Computed values

| Compound | Space group | Case | Theory | Average electron effective mass [m_0] |
|---|---|---|---|---|
| Pb<sub>3</sub>GeSe<sub>4</sub> | Pm, No. 6 | - | HLE17 | 0.39 |
| LiZnPO4 | I-4 | - | vdW-DF3-opt1 | 0.55 |
| Te2As2S | R-3m | sheet, 1 layer | HSE06+D3 | 0.10 |
| LaBS<sub>3</sub> | P2<sub>1</sub>/m, No. 11 | - | TASK | 1.30 |
| SrBa<sub>3</sub>O<sub>8</sub> | Immm, No. 71 | - | r2SCAN+D3(BJ) | 0.60 |
| NbBiBa<sub>2</sub>O<sub>6</sub> | C2/m, No. 12 | - | DFT (r2SCAN) | 0.53 |
| Zn<sub>4</sub>CdMgO<sub>6</sub> | C2/m, No. 12 | - | HLE16 | 0.27 |
| WMoZrO<sub>8</sub> | Cc, No. 9 | - | DFT (r2SCAN) | 2.07 |
| B<sub>4</sub>PN<sub>3</sub> | Imm2, No. 44 | - | DFT (LDA) | 0.45 |
| Be<sub>4</sub>Si<sub>3</sub>CN<sub>8</sub> | C2, No. 5 | - | DFT (r2SCAN) | 0.38 |
| YSiTe<sub>3</sub> | P-31m, No. 162 | atomically thin sheet, thickness 1 layer | HSE06+D3 | 0.35 |
| Sn<sub>3</sub>CaGeO<sub>9</sub> | C2, No. 5 | - | DFT (PBEsol) | 0.30 |